{"formula": "Ga5P2As2Sb", "sg": "Imm2", "xc": "r2SCAN0+SOC", "calculated E_gap [eV]": 2.06}